Calculations on the ALD surface step HCOOH* + F* → HCOO* + HF* on Mo(321) with 10.8 nm⁻² of preadsorbed F (1.11 nm² surface supercell) with r2SCAN+rVV10//rev-vdW-DF2 (remark: the same calculation in rev-vdW-DF2 missed its lab check on clean surfaces' barriers; it binds differently on the clean surface) yield an ETS(covered) − ETS(clean), both relative to the gas phase of 2.31 eV. Calculations on the reaction Si2H6* → 2 SiH3* on Ni/Si-terminated NiSi(111) precovered with 1.3 iPr-amd per nm² (1.54 nm² cell, iPr-amd: N,N'-diisopropylacetamidinate) with rev-vdW-DF2 (remark: this method missed its lab check on clean surfaces' barriers; it binds differently on the clean surface; the clean surface's cell may differ in width) yield an ETS(covered) − ETS(clean), both relative to the gas phase of 0.03 eV. With RPBE//rev-vdW-DF2, we obtain for Si₃H₈* ⟶ SiH₃SiH₂* + SiH₃* on Co/Si-terminated CoSi(100) with an iPr-amd areal density of 1.3 per nm² (1.56 nm² cell, iPr-amd: N,N'-diisopropylacetamidinate) (remark: the clean surface's cell may differ in width) an ETS(covered) − ETS(clean), both relative to the gas phase of 1.03 eV. With RPBE//rev-vdW-DF2, we obtain for the reaction Ir(C2H4)2(Cp)* → Ir(C2H4)(Cp)* + C2H4* on Ir(111) precovered with 1.9 (Cp) per nm² (1.61 nm² surface supercell) (remark: the layer has a lower arrangement that the search missed; the barrier may be too high, as the path starts above the reactants' lowest state; it binds differently on the clean surface; the clean surface's value is doubtful) an ETS(covered) − ETS(clean), both relative to the gas phase of 0.92 eV. Calculations on the reaction Ti(N(CH3)2)2Cl2* → Ti(CH3NCH2)(N(CH3)2)Cl2* + H* on Al-terminated Al3Ti(110) precovered with 17.1 Al per nm² (1.4 nm² cell) with RPBE//rev-vdW-DF2 (remark: it binds differently on the clean surface) yield an ETS(covered) − ETS(clean), both relative to the gas phase of 0.20 eV. Calculations on RhF₆* → RhF₅* + F* on Rh(111) precovered with 23.8 B/nm² (1.01 nm² surface supercell) with rev-vdW-DF2 (remark: this method missed its lab check on clean surfaces' barriers; the layer has a lower arrangement that the search missed; the surface itself rearranges; counts from the reactant's rearranged layer; it binds differently on the clean surface) yield an ETS(covered) − ETS(clean), both relative to the gas phase of -3.46 eV. With optB88-vdW//rev-vdW-DF2, we obtain for the reaction Si3H8* + F* → SiH3SiH2SiH2* + HF* on Ru/Si-terminated CsCl-type RuSi(110) precovered with 12.3 F per nm² (0.97 nm² cell) (remark: the same calculation in rev-vdW-DF2 missed its lab check on clean surfaces' barriers; the layer has a lower arrangement that the search missed; the barrier may be too high, as the path starts above the reactants' lowest state; the surface itself rearranges; the layer rearranges into a lower form than its reference; may include a further rebuilding of the surface; the clean surface was searched harder than the layer) an ETS(covered) − ETS(clean), both relative to the gas phase of 3.72 eV. Calculations on the reaction CH3OH* → CH3* + OH* on Ru(0001) precovered with 2.9 tmm per nm² (1.02 nm² cell, tmm: trimethylenemethane) with rev-vdW-DF2 (remark: this method missed its lab check on clean surfaces' barriers; a lower path, on which other bonds change too, may exist; only an estimate, as no saddle converged; it binds differently on the clean surface) yield an ETS(covered) − ETS(clean), both relative to the gas phase of 0.67 eV. With r2SCAN+rVV10//rev-vdW-DF2, we obtain for TaI₅* + Si* → TaI₄* + SiI* on TaSi₂(101̄2) (Si termination, precovered with 11.8 Si per nm²) (1.53 nm² surface supercell) (remark: the same calculation in rev-vdW-DF2 missed its lab check on clean surfaces' barriers; the barrier may be too high, as the path starts above the reactants' lowest state; the surface itself rearranges; the clean surface was searched harder than the layer) an ETS(covered) − ETS(clean), both relative to the gas phase of 0.69 eV. With RPBE//rev-vdW-DF2, we obtain for the CH₃CH(CH₂)CH₃ dissociation step Al(CH₃CH(CH₂)CH₃)3* → Al(CH₃CH(CH₂)CH₃)2* + CH₃CH(CH₂)CH₃* on Al-terminated RuAl(100), O precoverage 13.6 nm⁻² (1.61 nm² surface supercell) (remark: the layer has a lower arrangement that the search missed; the saddle has no imaginary mode on a rigid slab; the surface itself rearranges; the layer rearranges into a lower form than its reference; the search may have missed a lower arrangement of the layer; may include a further rebuilding of the surface; the clean surface was searched harder than the layer; it binds differently on the clean surface) an ETS(covered) − ETS(clean), both relative to the gas phase of -0.71 eV. Calculations on the reaction Si2Cl6* → SiCl2SiCl3* + Cl* on Si-terminated Mo3Si(110) precovered with 8.9 Si per nm² (1.35 nm² cell) with r2SCAN+rVV10//rev-vdW-DF2 (remark: the same calculation in rev-vdW-DF2 missed its lab check on clean surfaces' barriers; the saddle is mainly another motion than the bond's breaking; it binds differently on the clean surface; the clean surface's value is doubtful) yield an ETS(covered) − ETS(clean), both relative to the gas phase of 0.63 eV. Calculations on the reaction SiHCl3* → SiHCl2* + Cl* on Si-terminated tetragonal MoSi2(112) precovered with 4.0 PF3 per nm² (1.24 nm² cell) with optB88-vdW//rev-vdW-DF2 (remark: the same calculation in rev-vdW-DF2 missed its lab check on clean surfaces' barriers; the layer has a lower arrangement that the search missed; the search may have missed a lower arrangement of the layer; only an estimate, as no saddle converged; it binds differently on the clean surface) yield an ETS(covered) − ETS(clean), both relative to the gas phase of -0.11 eV. With r2SCAN+rVV10//rev-vdW-DF2, we obtain for the reaction IrCl(CO)3* → Ir(CO)3* + Cl* on Si-terminated IrSi(011) (axes b < a < c) precovered with 7.6 Cl per nm² (1.57 nm² cell) (remark: the same calculation in rev-vdW-DF2 missed its lab check on clean surfaces' barriers; the barrier may be far too high, as the path may not begin at the reactant's lowest pose; the layer rearranges into a higher form than its reference, and a lower one may exist; it binds differently on the clean surface) an ETS(covered) − ETS(clean), both relative to the gas phase of 3.03 eV. Calculations on the reaction Cu(Me-amd)* → Cu* + Me-amd* on Al-terminated θ-CuAl2(001) precovered with 6.2 C2H5 per nm² (1.46 nm² cell, Me-amd: N,N'-dimethylacetamidinate) with RPBE//rev-vdW-DF2 (remark: the layer has a lower arrangement that the search missed; the barrier may be far too high, as the path may not begin at the reactant's lowest pose; the saddle has no imaginary mode on a rigid slab; the surface itself rearranges; the clean surface was searched harder than the layer) yield an ETS(covered) − ETS(clean), both relative to the gas phase of 3.61 eV. Calculations on the reaction Ti(N(CH3)2)3(Cp)* → Ti(CH3NCH2)(N(CH3)2)2(Cp)* + H* on Si-terminated C54-TiSi2(111) precovered with 8.8 Cl per nm² (1.82 nm² surface supercell) with rev-vdW-DF2 (remark: this method missed its lab check on clean surfaces' barriers; the surface itself rearranges; counts from the reactant's rearranged layer; may include a further rebuilding of the surface; only an estimate, as no saddle converged; it binds differently on the clean surface) yield an ETS(covered) − ETS(clean), both relative to the gas phase of -0.30 eV.